DFT results

Ag2Zn4Al3 (P3m1) / r²SCAN / ρλ product along the least favorable axis: 12.6 ×10⁻¹⁶ Ω m²